Calculated properties

Within RPBE//rev-vdW-DF2, the conversion of surface-bound CH3CH(CH3)OH to surface-bound CH3C(CH3)OH and one H adatom on Ru(0001) with acac preadsorbed at an areal density of 2.5 nm⁻² (1.59 nm² cell, acac: acetylacetonate) (remark: the barrier may be too high, as the path starts above the reactants' lowest state; the clean surface's cell may differ in width) is found to have a change in transition-state energy from the clean surface, with both energies relative to the gas of 0.30 eV.